First-principles data

Formula; Space group; System; Method; Principal ¹³C hyperfine value (smallest in size) [MHz]; Principal ¹³C hyperfine value (middle in size) [MHz]; Principal ¹³C hyperfine value (largest in size) [MHz]; Core-polarization part of the isotropic ¹³C hyperfine coupling [MHz]
diamond (carbon); -; substitutional molybdenum (Mo_C), charge -1, spin 1/2, about D2d symmetry, nucleus: C with 4 C at 1.53 to 1.55 Å, 4.38 Å from the atom with the most spin, mean of 4 alike; HSE; 2.19; 2.27; 2.97; 0.02
4H-SiC; P63mc; S on C's site next to S on C's site, 4H polytype, charge +1, spin 1/2, on the hexagonal site of C and the quasi-cubic site of C, about Cs symmetry, nucleus: C with 4 Si at 1.88 to 1.89 Å, 3.56 Å from the atom with the most spin, mean of 2 alike; HSE; 25.9; 26.0; 26.7; 0.71